Calculated properties

Task: estimate the vdW-DF result for the (10-10) surface of TiPdIn in P-62m (4.4 Å film).
Answer: total magnetic moment per atom 0.21 μ_B/atom

Q: What does sX-LDA give for a sheet of NpOI in P4/nmm (2 layers)?
A: The total magnetic moment per atom is 1.33 μ_B/atom.

Task: estimate the DFT (r2SCAN) result for the (100) facet of Nb1 Ni1 Si2 in P4/nmm (5.3 Å film).
Answer: total magnetic moment per atom 0.00 μ_B/atom

Q: What does DFT (PBEsol) give for Cl4 Cs2 O2 Pu1 in C2/m?
A: The total magnetic moment per atom is 0.22 μ_B/atom.

Task: estimate the r2SCAN+rVV10 result for Cr1 Na3 O4 in I-42m.
Answer: total magnetic moment per atom 0.12 μ_B/atom

Task: estimate the DFT (PBEsol) result for the (11-20) facet of Ni6 Pd1 in R-3m (5.0 Å film).
Answer: total magnetic moment per atom 0.65 μ_B/atom

Task: estimate the HISS result for Eu1 Fe1 O3 in Pnma (remark: not the ground state).
Answer: total magnetic moment per atom 2.20 μ_B/atom
Measurements on Eu1 Fe1 O3 (Pnma) find a saturation moment per atom of 0.008 μB (orthoferrite, in a saturating field, weak ferromagnetic moment of canted antiferromagnet).

Task: estimate the DFT (PBEsol) result for the (100) surface of Co3Pt4Ni2 in C2/m (7.8 Å film).
Answer: total magnetic moment per atom 0.98 μ_B/atom